{"compound": "reaction Rh(C2H4)2(acac)* → Rh(CH3C(O)CHC(CH2)O)(C2H4)2* + H* on Rh(111) precovered with 5.7 NH per nm²", "system": "1.57 nm² cell, acac: acetylacetonate", "method": "harmonic transition-state theory on rev-vdW-DF2", "remark": "this method missed its lab check on clean surfaces' barriers; the barrier may be far too high, as the path may not begin at the reactant's lowest pose; may be too fast, as any rise to the separated fragments isn't counted", "log10 of the rate constant of the forward reaction in s⁻¹ at 200 °C": 0.5, "log10 of the rate constant of the forward reaction in s⁻¹ at 300 °C": 2.3, "log10 of the rate constant of the forward reaction in s⁻¹ at 400 °C": 3.5}
{"compound": "gaseous CCl2I2", "system": "name: dichlorodiiodomethane", "method": "binary-encounter-Bethe (BEB) theory on G0W0 levels//ωB97X-D3(BJ)", "remark": "not checked against measurements", "kiz (Maxwellian, Te = 2 eV) [m³/s]": 7.7e-16, "kiz (Maxwellian, Te = 3 eV) [m³/s]": 5.9e-15, "kiz (Maxwellian, Te = 5 eV) [m³/s]": 3.5e-14, "kiz (Maxwellian, Te = 10 eV) [m³/s]": 1.6e-13}